First-principles data

* SrSi4O9 (Ama2): a search for surface states (r2SCAN) semilocal-DFT surface bandgap 4.99 eV